Calculated properties

Calculations on Ca2F7Ga (Pnma) with r²SCAN yield a shortest Ga–F bond length of 1.86 angstrom and a shortest Ca–F bond length of 2.24 angstrom.